Calculated properties

Crystal & Case & Method & Remark & O 1s BE shift vs. mean O BE of the defect-free film [eV] \\
\hline
amorphous In-Zn mixed oxide with a molar In-to-Zn ratio of 2:1 & O atom (neighbours Zn at 2.05 Å (which has 4 O), In at 2.06 Å (4 O), In at 2.16 Å (6 O), In at 2.24 Å (5 O)), defect-free quenched configuration #1 & LAK ΔSCF on r²SCAN geometries & not checked against measurements; a learned potential made the glass & 0.31 \\